Calculated properties

| compound | space group | case | theory | remark | result |
|---|---|---|---|---|---|
| hexagonal close-packed zinc | - | - | r2SCAN+D4 | the same as without the splitting, since it has no polar mode | frequency of the highest optical mode at Γ with LO–TO splitting 161 1/cm |
| CsBa2SnS4Cl | P21/c | on the r2SCAN+rVV10 structure | mTASK | - | calculated minimum direct band gap 3.98 eV |